ordered Cd0.6Hg0.4S in R3m, ε_[0001] = -1%, uniaxial by GGA-PBEsol (remark: without LO-TO splitting) -> top optical phonon 294 cm-1
PbCdSnS3 in P3m1, ε_biax = -1.5% in the (0001) plane by SevenNet-0 (machine-learned potential) (remark: without LO-TO splitting) -> top optical phonon 252 cm-1
YInAl2N4 in I-4 by LDA (remark: without LO-TO splitting) -> top optical phonon 692 cm-1
ScInAl2N4 in C2/m, ε_biax = +0.8% in the (100) plane by GGA-PBEsol (remark: without LO-TO splitting) -> top optical phonon 641 cm-1
Nb2AlC in R-3m by HSE (remark: without LO-TO splitting) -> top optical phonon 674 cm-1
A15 V3Au, ε_biax = -1.6% in the (110) plane by r²SCAN (remark: without LO-TO splitting) -> top optical phonon 259 cm-1
wolframite-type ScTaO4 in P2/c, -2% uniaxial strain along [100] by GGA-PBEsol (remark: without LO-TO splitting) -> top optical phonon 823 cm-1
SrCaBi2O6 in R3, ε_biax = -0.75% in the (10-10) plane by r²SCAN (remark: without LO-TO splitting) -> top optical phonon 618 cm-1